First-principles data

Q: What does DFT (r2SCAN) give for AlCuNiCo (space group F-43m, cubic)?
A: The Co 3d contribution to N(E_F) in states per eV per Co atom is 0.57, the Ni 3d contribution to N(E_F) in states per eV per Ni atom is 0.36, the Cu 3d contribution to N(E_F) in states per eV per Cu atom is 0.16 and the Al 3p contribution to N(E_F) in states per eV per Al atom is 0.24.

Q: What does DFT (r2SCAN) give for Pt3Ti (space group P6_3/mmc, hexagonal)?
A: The Ti 3d contribution to N(E_F) in states per eV per Ti atom is 0.16 and the Pt 5d contribution to N(E_F) in states per eV per Pt atom is 0.19.

Q: What does DFT (r2SCAN) give for Ga2Zn4Zr3 (space group C2/m, monoclinic)?
A: The Zr 4d contribution to N(E_F) in states per eV per Zr atom is 0.87, the Zn 3d contribution to N(E_F) in states per eV per Zn atom is 0.015, the Ga 4s contribution to N(E_F) in states per eV per Ga atom is 0.006 and the Ga 4p contribution to N(E_F) in states per eV per Ga atom is 0.14.

Q: What does DFT (r2SCAN) give for Mg3ZnGa2 (space group Ibam)?
A: The Zn 3d contribution to N(E_F) in states per eV per Zn atom is 0.012, the Ga 4s contribution to N(E_F) in states per eV per Ga atom is 0.041 and the Ga 4p contribution to N(E_F) in states per eV per Ga atom is 0.63.

Task: estimate the DFT (r2SCAN) result for Mg3Pt5 (space group Pbam).
Answer: Pt 5d contribution to N(E_F) in states per eV per Pt atom 0.50

Task: estimate the DFT (r2SCAN) result for Pd8Fe2Te (space group C2/m, monoclinic).
Answer: Fe 3d contribution to N(E_F) in states per eV per Fe atom 0.89, Pd 4d contribution to N(E_F) in states per eV per Pd atom 0.37, Te 5s contribution to N(E_F) in states per eV per Te atom 0.089 and Te 5p contribution to N(E_F) in states per eV per Te atom 0.54

Q: What does DFT (r2SCAN) give for SrPt (space group Cmcm)?
A: The Sr 4d contribution to N(E_F) in states per eV per Sr atom is 0.078 and the Pt 5d contribution to N(E_F) in states per eV per Pt atom is 0.11.

Task: estimate the DFT (r2SCAN) result for Zr4Ta2In3N3 (space group C2/c).
Answer: Zr 4d contribution to N(E_F) in states per eV per Zr atom 0.56, Ta 5d contribution to N(E_F) in states per eV per Ta atom 0.69, In 5s contribution to N(E_F) in states per eV per In atom 0.021, In 5p contribution to N(E_F) in states per eV per In atom 0.14 and N 2p contribution to N(E_F) in states per eV per N atom 0.089

Task: estimate the DFT (r2SCAN) result for DySe2 (space group P4/nmm, tetragonal).
Answer: Dy 5d contribution to N(E_F) in states per eV per Dy atom 0.041 and Se 4p contribution to N(E_F) in states per eV per Se atom 0.17

Q: What does DFT (r2SCAN) give for Sc6C3Se2 (space group C2/m)?
A: The Sc 3d contribution to N(E_F) in states per eV per Sc atom is 0.57, the C 2p contribution to N(E_F) in states per eV per C atom is 0.030 and the Se 4p contribution to N(E_F) in states per eV per Se atom is 0.029.

Task: estimate the DFT (r2SCAN) result for ScNb2Fe9 (space group R-3m).
Answer: Sc 3d contribution to N(E_F) in states per eV per Sc atom 0.23, Nb 4d contribution to N(E_F) in states per eV per Nb atom 1.00 and Fe 3d contribution to N(E_F) in states per eV per Fe atom 0.38

Task: estimate the DFT (r2SCAN) result for SnNdLi (space group P6_3mc, hexagonal).
Answer: Nd 5d contribution to N(E_F) in states per eV per Nd atom 0.38, Sn 5s contribution to N(E_F) in states per eV per Sn atom 0.001 and Sn 5p contribution to N(E_F) in states per eV per Sn atom 0.083

Q: What does DFT (r2SCAN) give for Rh12NiFe3 (space group P4/mmm, tetragonal)?
A: The Fe 3d contribution to N(E_F) in states per eV per Fe atom is 0.50, the Ni 3d contribution to N(E_F) in states per eV per Ni atom is 1.06 and the Rh 4d contribution to N(E_F) in states per eV per Rh atom is 0.89.

Task: estimate the r²SCAN+rVV10 result for Ir2La4Br (space group R-3m, rhombohedral).
Answer: La 5d contribution to N(E_F) in states per eV per La atom 0.69, La 4f contribution to N(E_F) in states per eV per La atom 0.072, Ir 5d contribution to N(E_F) in states per eV per Ir atom 0.051 and Br 4p contribution to N(E_F) in states per eV per Br atom 0.045

Q: What does DFT (r2SCAN) give for InAg6Ca2 (space group P-3m1, trigonal)?
A: The Ca 3d contribution to N(E_F) in states per eV per Ca atom is 0.49, the Ag 4d contribution to N(E_F) in states per eV per Ag atom is 0.042, the In 5s contribution to N(E_F) in states per eV per In atom is 0.086 and the In 5p contribution to N(E_F) in states per eV per In atom is 0.50.

Q: What does DFT (r2SCAN) give for Ru6Mn5Ge (space group Cmmm, orthorhombic)?
A: The Mn 3d contribution to N(E_F) in states per eV per Mn atom is 0.28, the Ru 4d contribution to N(E_F) in states per eV per Ru atom is 0.57, the Ge 4s contribution to N(E_F) in states per eV per Ge atom is 0.018 and the Ge 4p contribution to N(E_F) in states per eV per Ge atom is 0.13.

Task: estimate the DFT (r2SCAN) result for La6Ge2C (space group P2_1/c, monoclinic).
Answer: La 5d contribution to N(E_F) in states per eV per La atom 0.57, La 4f contribution to N(E_F) in states per eV per La atom 0.052, Ge 4s contribution to N(E_F) in states per eV per Ge atom 0.011, Ge 4p contribution to N(E_F) in states per eV per Ge atom 0.12 and C 2p contribution to N(E_F) in states per eV per C atom 0.12

Task: estimate the DFT (r2SCAN) result for Sn3AgPt4Ba2 (space group P-4m2, tetragonal).
Answer: Ba 5d contribution to N(E_F) in states per eV per Ba atom 0.48, Pt 5d contribution to N(E_F) in states per eV per Pt atom 0.30, Ag 4d contribution to N(E_F) in states per eV per Ag atom 0.063, Sn 5s contribution to N(E_F) in states per eV per Sn atom 0.055 and Sn 5p contribution to N(E_F) in states per eV per Sn atom 0.62

Q: What does r²SCAN+rVV10 give for Ba6Ge2ON (space group Fm-3m, cubic)?
A: The Ba 5d contribution to N(E_F) in states per eV per Ba atom is 0.35, the Ge 4s contribution to N(E_F) in states per eV per Ge atom is 0.008, the Ge 4p contribution to N(E_F) in states per eV per Ge atom is 2.31, the O 2p contribution to N(E_F) in states per eV per O atom is 0.006 and the N 2p contribution to N(E_F) in states per eV per N atom is 0.033.

Task: estimate the DFT (r2SCAN) result for PdRh2ScB (space group P4/mmm, tetragonal).
Answer: Sc 3d contribution to N(E_F) in states per eV per Sc atom 0.007, Rh 4d contribution to N(E_F) in states per eV per Rh atom 0.053, Pd 4d contribution to N(E_F) in states per eV per Pd atom 0.018 and B 2p contribution to N(E_F) in states per eV per B atom 0.026

Q: What does r²SCAN+U give for Rb2MgV3F12 (space group C2/m)?
A: The V 3d contribution to N(E_F) in states per eV per V atom is 1.40 and the F 2p contribution to N(E_F) in states per eV per F atom is 0.042.

Q: What does DFT (r2SCAN) give for Al2Au3CuZr2 (space group P3m1, trigonal)?
A: The Zr 4d contribution to N(E_F) in states per eV per Zr atom is 1.09, the Cu 3d contribution to N(E_F) in states per eV per Cu atom is 0.12, the Au 5d contribution to N(E_F) in states per eV per Au atom is 0.15 and the Al 3p contribution to N(E_F) in states per eV per Al atom is 0.47.

Task: estimate the DFT (r2SCAN) result for Rh3Zr2Y (space group P4/mmm, tetragonal).
Answer: Y 4d contribution to N(E_F) in states per eV per Y atom 0.72, Zr 4d contribution to N(E_F) in states per eV per Zr atom 0.76 and Rh 4d contribution to N(E_F) in states per eV per Rh atom 0.55

Q: What does DFT (r2SCAN) give for In2FeTi6 (space group Amm2, orthorhombic)?
A: The Ti 3d contribution to N(E_F) in states per eV per Ti atom is 0.91, the Fe 3d contribution to N(E_F) in states per eV per Fe atom is 0.48, the In 5s contribution to N(E_F) in states per eV per In atom is 0.011 and the In 5p contribution to N(E_F) in states per eV per In atom is 0.16.

Task: estimate the r²SCAN+rVV10 result for BaTeSe (space group Imm2, orthorhombic).
Answer: Ba 5d contribution to N(E_F) in states per eV per Ba atom 0.020, Te 5s contribution to N(E_F) in states per eV per Te atom 0.009, Te 5p contribution to N(E_F) in states per eV per Te atom 0.37 and Se 4p contribution to N(E_F) in states per eV per Se atom 0.16

Task: estimate the DFT (r2SCAN) result for Pd6MnCa (space group P4/mmm, tetragonal).
Answer: Ca 3d contribution to N(E_F) in states per eV per Ca atom 0.20, Mn 3d contribution to N(E_F) in states per eV per Mn atom 0.21 and Pd 4d contribution to N(E_F) in states per eV per Pd atom 0.80

Task: estimate the DFT (r2SCAN) result for SrPdSn2 (space group Cmcm).
Answer: Sr 4d contribution to N(E_F) in states per eV per Sr atom 0.28, Pd 4d contribution to N(E_F) in states per eV per Pd atom 0.15, Sn 5s contribution to N(E_F) in states per eV per Sn atom 0.052 and Sn 5p contribution to N(E_F) in states per eV per Sn atom 0.32

Task: estimate the DFT (r2SCAN) result for Mo6Ta (space group I4/mmm, tetragonal).
Answer: Ta 5d contribution to N(E_F) in states per eV per Ta atom 0.28 and Mo 4d contribution to N(E_F) in states per eV per Mo atom 0.33

Task: estimate the DFT (r2SCAN) result for Zn6PtPdBa2 (space group Fm-3m, cubic).
Answer: Ba 5d contribution to N(E_F) in states per eV per Ba atom 1.20, Pd 4d contribution to N(E_F) in states per eV per Pd atom 0.12, Pt 5d contribution to N(E_F) in states per eV per Pt atom 0.16 and Zn 3d contribution to N(E_F) in states per eV per Zn atom 0.005

Task: estimate the DFT (r2SCAN) result for Sc2ZrIr (space group Cmcm).
Answer: Sc 3d contribution to N(E_F) in states per eV per Sc atom 0.77, Zr 4d contribution to N(E_F) in states per eV per Zr atom 1.02 and Ir 5d contribution to N(E_F) in states per eV per Ir atom 0.25

Q: What does DFT (r2SCAN) give for Al2Pt4La3 (space group C2/m, monoclinic)?
A: The La 5d contribution to N(E_F) in states per eV per La atom is 0.84, the La 4f contribution to N(E_F) in states per eV per La atom is 0.087, the Pt 5d contribution to N(E_F) in states per eV per Pt atom is 0.18 and the Al 3p contribution to N(E_F) in states per eV per Al atom is 0.53.

Q: What does DFT (r2SCAN) give for NbTa2Zr (space group P4/mmm, tetragonal)?
A: The Zr 4d contribution to N(E_F) in states per eV per Zr atom is 1.18, the Ta 5d contribution to N(E_F) in states per eV per Ta atom is 1.27 and the Nb 4d contribution to N(E_F) in states per eV per Nb atom is 0.93.